Calculated properties

With r2SCAN, we obtain for an In atom (bonded to 6 O; 3.38 Å from the defect) at an O vacancy holding one H (charge +1; as H on metal; the missing O was bonded to 2 In and 1 Ga; nearest metals Ga at 1.9 Å, In at 2.3 Å, In at 2.6 Å, In at 3.2 Å and In at 3.4 Å) in non-crystalline In-Ga oxide of metal composition In:Ga = 2:1 (remark: such values missed their lab check, which had only other elements; a learned potential made the glass) a ¹¹⁵In C_Q of -199 MHz and a quadrupolar asymmetry of 0.85.
Calculations on the complex formed by La incorporated on the Hf sublattice and an interstitial Cu atom in monoclinic HfO2 in P21/c, monoclinic (total spin moment of 0 μB in the +2 charge state and 1 μB in the +1 charge state, with a metastable structure in the +1 charge state) with DD-r2SCAN yield a trap level E_t − E_v (2+/+) of 1.29 eV and a trap depth E_c − E_t (2+/+) of 5.29 eV.
Calculations on Ga incorporated on the Ta sublattice in Aurivillius-phase SrBi2Ta2O9 in Cmc21, orthorhombic with r2SCAN with HSE06 band edges (remark: a further charge may be stable) yield a highest stable charge state of 1 e and a lowest charge state that is stable of -2 e.
With LAK on r2SCAN geometries, we obtain for an O atom (bonded to 2 Ga and 1 Zn; 2.28 Å from the defect) at an O vacancy with one H 2.4 Å away (charge -1; as H on metal; the missing O was bonded to 2 Ga and 1 Zn; the metals nearest to the vacant site are Zn at 1.4 Å, Ga at 1.4 Å, Ga at 2.0 Å, Zn at 3.4 Å and Zn at 3.7 Å) in a-InGaZnO4 model prepared by cooling at 3 K/ps (remark: such values missed their lab check; a learned potential made the glass; it may ionize in a larger cell; metals trap two of the electrons, and in HSE06 such forms are almost never as stable as charge +1) a NQCC C_Q for ¹⁷O of -6.12 MHz.
With optB88-vdW//rev-vdW-DF2, we obtain for loss of F from adsorbed Al(CH3CH(CH2)CH3)F to the Al-terminated (110) surface of D023 ZrAl3, leaving Al(CH3CH(CH2)CH3)* (remark: this method puts whole depositions too far uphill) a reaction energy E_rxn, non-interacting separate adsorbates of 0.26 eV.
With r2SCAN+rVV10, we obtain for the etch step (*O)2SiF2 + Cl2(g) → (*O)SiClF2 + *OCl (Cl2 breaking the Si-O back bond) on amorphous SiO2 surface with an F coverage of 4.1 nm⁻² (site with one Si atom initially bonded to two F (1.56, 1.58 Å) and two O (1.60, 1.61 Å), 1.45 nm² surface cell) (remark: this method missed its lab check on barriers; a lower path may exist; one patch of a glass that a learned potential made; one site of one small amorphous model; the surface is metastable, as it has a lower form) an E(TS) − E(adsorbed state) of 2.96 eV, a TS energy relative to separated reactants of 2.59 eV, a backward reaction barrier of 1.21 eV and an effective barrier, defined as the largest rise from any state to a later state of 2.96 eV.
With optB88-vdW on rev-vdW-DF2 geometries, we obtain for an ordered monolayer of the thiol C18H38S (R-SH → RS* + ½ H2, R = octadecyl) on bare Ru(0001) surface (remark: this kind of calculation missed its lab check) a coverage Γ of lowest E per molecule (tested at 3.97, 4.54 and 5.29) of 3.97 molecules/nm².
With r2SCAN+rVV10, we obtain for the antipolar Pbca phase of Hf0.5Zr0.5O2 with Y and Mo substituted on 12.5% and 6.25% of the cation sites, respectively (fully relaxed, single Hf13Zr13Y4Mo2O64 SQS) a unit-cell volume per cation site of 33.81 Å3.